Simulation summary

r²SCAN gives Ni substituting for Mg in Mg2Sc6O [Fm-3m] (1 in 8) a substitution energy of 0.1 eV.

MACE-MPA-0 (machine-learned potential) predicts that hafnium substituting for zirconium (Hf_{Zr}) (next to 2 In and 10 Zr) in hexagonal Zr5In [P-62m, #189] (1 out of 30) has a substitution energy of 0.0 eV.

HSE predicts that Pb substituting for Ru in Ru2Al3 [I4/mmm] (1 in 18) (remark: doubtful: it includes the strain energy of another functional's geometry) has a substitution energy of 3.9 eV.

MACE-MPA-0 (machine-learned potential) predicts that Si substituting for Ge (4-fold site) in LiLaGe2 [Pnma] (1 in 16) has a substitution energy of 0.2 eV.

HSE predicts that Al substituting for Zn (site 4 of 5) in Zn8S5Se3 [Pmm2] (1 in 16) (remark: doubtful: it includes the strain energy of another functional's geometry) has a substitution energy of 1.4 eV.

DFT-LDA predicts that lead substituting for sodium (Pb_{Na}) in tetragonal NaBaAgSnSe4 [I-4, #82] (1 out of 4) (remark: doubtful: it includes the strain energy of another functional's geometry) has a substitution energy of 2.1 eV.

HSE gives zinc substituting for gallium (Zn_{Ga}) in monoclinic In2GaSb3 [C2/m, #12] (1 out of 4) a substitution energy of 0.1 eV.

optB86b-vdW gives Bi substituting for Si in Zn2SnSiN4 [Pmn21] (1 in 4) (remark: doubtful: it includes the strain energy of another functional's geometry) a substitution energy of 6.4 eV.

MS-B86bl gives tungsten substituting for aluminum (W_{Al}) in cubic Co2FeAl [Fm-3m, #225] (1 out of 8) (remark: doubtful: it includes the strain energy of another functional's geometry) a substitution energy of 1.7 eV.

r²SCAN+rVV10 gives arsenic substituting for oxygen (As_{O}) in delafossite AgAlO2 [R-3m, #166] (1 out of 14) a substitution energy of 7.7 eV.

PET-OMat-S (machine-learned potential) predicts that zinc substituting for palladium (Zn_{Pd}) (site 3 of 3) in orthorhombic PtPd5GeSi2 [Amm2, #38] (1 out of 20) has a substitution energy of 0.7 eV.

rev-vdW-DF2 gives chlorine substituting for selenium (Cl_{Se}) (site 5 of 7) in monoclinic Hf2Ta2Se7Te [Pm, #6] (1 out of 14) (remark: doubtful: it includes the strain energy of another functional's geometry) a substitution energy of -0.7 eV.

PET-OMat-S (machine-learned potential) predicts that Ga substituting for Pb in Pb2Ti3O8 [P-1] (1 in 4) has a substitution energy of 0.2 eV.

SevenNet-l3i5 (machine-learned potential) predicts that sulfur substituting for oxygen (S_{O}) (2-fold site) in orthorhombic CdPtRh2O6 [Cmmm, #65] (1 out of 24) has a substitution energy of 2.1 eV.

PET-OMAD-S (machine-learned potential) gives calcium substituting for niobium (Ca_{Nb}) in Heusler NbRu2Al (1 out of 8) a substitution energy of 2.1 eV.

r²SCAN predicts that nickel substituting for iron (Ni_{Fe}) in B2 FeSi (1 out of 16) has a substitution energy of 0.5 eV.

MACE-MPA-0 (machine-learned potential) predicts that ruthenium substituting for molybdenum (Ru_{Mo}) in β-MoB2 (1 out of 8) has a substitution energy of 0.9 eV.

DFT-LDA gives Si substituting for Ga in Mg5GaSn [P4/mmm] (1 in 8) (remark: doubtful: it includes the strain energy of another functional's geometry) a substitution energy of 0.2 eV.

GGA-PBEsol gives Ir substituting for Sr in Sr2CuO3 [Immm] (1 in 10) (remark: doubtful: the cells may differ in a second way, such as a distortion that only some of them made, so their differences needn't come from the stated change) a substitution energy of 7.9 eV.

r²SCAN+SOC gives Ge substituting for Au in Au [Fm-3m] (1 in 27) (remark: doubtful: it includes the strain energy of another functional's geometry) a substitution energy of 0.5 eV.

GAM predicts that tellurium substituting for bromine (Te_{Br}) (site 3 of 6) in triclinic RbGaBr6 [P1, #1] (1 out of 18) (remark: doubtful: it includes the strain energy of another functional's geometry) has a substitution energy of 2.3 eV.

r²SCAN gives tungsten substituting for zirconium (W_{Zr}) in tetragonal Zr2FePt9 [P4/mmm, #123] (1 out of 4) (remark: not the ground state) a substitution energy of 3.9 eV.

BEEF-vdW gives Zn substituting for Ga in GaBPAs [R3m] (under -1.2% of biaxial strain in the (0001) plane (on the ordered crystal's own axes), 1 in 7) (remark: doubtful) a substitution energy of 0.4 eV.

HSE predicts that aluminum substituting for copper (Al_{Cu}) in tetragonal CuO [I4/m, #87] (1 out of 16) has a substitution energy of -6.2 eV.

r²SCAN+D3(BJ) predicts that mercury substituting for zinc (Hg_{Zn}) in tetragonal Cs3ZnH5 [I4/mcm, #140] (1 out of 4) has a substitution energy of 0.9 eV.

r²SCAN+SOC predicts that gallium substituting for indium (Ga_{In}) (site 4 of 4) in trigonal In4Au3SnBi [P3m1, #156] (1 out of 16) (remark: doubtful: it includes the strain energy of another functional's geometry) has a substitution energy of 0.3 eV.

N12 gives silver substituting for magnesium (Ag_{Mg}) in tetragonal MgSc2Au [P4/mmm, #123] (1 out of 8) (remark: doubtful: it includes the strain energy of another functional's geometry) a substitution energy of -0.3 eV.

GGA-PBEsol predicts that lead substituting for hafnium (Pb_{Hf}) (3-fold site) in trigonal Sc2Hf3N4 [P-3m1, #164] (1 out of 12) has a substitution energy of 3.1 eV.

r²SCAN gives mercury substituting for gallium (Hg_{Ga}) (12-fold site) in monoclinic Y7Ga3N2 [P2/m, #10] (1 out of 6) a substitution energy of 0.1 eV.

GGA-PBEsol gives scandium substituting for titanium (Sc_{Ti}) in Ti2GaC MAX phase [P6_3/mmc, #194] (1 out of 16) a substitution energy of 0.7 eV.

r²SCAN+SOC gives Zr substituting for Y (8-fold site) in Y5Si3 [P63/mcm] (1 in 20) a substitution energy of 0.3 eV.

PET-MAD-S 1.6 (machine-learned potential) gives potassium substituting for lanthanum (K_{La}) in tetragonal MgLa2Rh3Ge4 [P-4m2, #115] (1 out of 8) a substitution energy of 3.0 eV.